{"formula": "VFeO3", "sg": "R3", "xc": "rVV10", "density of states within about 0.2 eV of the Fermi energy [states/eV per atom]": 0.833, "electron spin polarization in an energy window around EF [%]": 16.72, "highest spin moment of any atom [Bohr magnetons]": 3.107}
{"formula": "Hf3Se", "sg": "Cmcm", "xc": "WC", "density of states within about 0.2 eV of the Fermi energy [states/eV per atom]": 0.629}
{"formula": "Zr2CrPt", "sg": "Cmmm", "xc": "PBEsol+DMFT", "maximum PM-phase persistent d-shell moment [Bohr magnetons]": 0.767, "largest unscreened (instantaneous) d-shell local moment [Bohr magnetons]": 2.099, "quasiparticle mass enhancement 1/Z": 1.447}
{"formula": "TiV2CN2", "sg": "I4mm", "xc": "PBEsol", "volume per atom [Å³/atom]": 8.9}